Simulation summary

HSE06 predicts that a H_i-La_Zr pair in baddeleyite (zirconium dioxide) (charge +1, spin 1/2, about C1 symmetry, nucleus: O with 2 Zr at 2.06 to 2.13 Å, 1 O at 2.10 Å and 1 La at 2.35 Å, with the most spin) (remark: a lower, rearranged state exists) has a ¹⁷O HFC principal value Aii (lowest in magnitude) of 21.5 MHz, an intermediate-magnitude principal value of the ¹⁷O hyperfine tensor of 22.8 MHz, a principal component of A(¹⁷O) with the largest absolute value of -221 MHz and a core-polarization contribution to the ¹⁷O isotropic hyperfine coupling constant of 69.8 MHz.
HSE06 predicts that La on Hf's site next to Nb on Hf's site in monoclinic HfO2 (P21/c) (charge +2, spin 1, about C1 symmetry, nucleus: O with 1 O at 2.09 Å and 4 Hf at 2.20 to 2.51 Å, 8.06 Å from the atom with the most spin) has a ¹⁷O HFC principal value Aii (lowest in magnitude) of 1.73 MHz, an intermediate-magnitude principal value of the ¹⁷O hyperfine tensor of 2.25 MHz, a principal component of A(¹⁷O) with the largest absolute value of -116 MHz and a core-polarization contribution to the ¹⁷O isotropic hyperfine coupling constant of 33.7 MHz.